According to LDA (VWN), the (110) surface of MnCoPtAl [F-43m] (4.2 Å film) (remark: doubtful) has a spin polarization ratio near the Fermi energy of -27.03 %.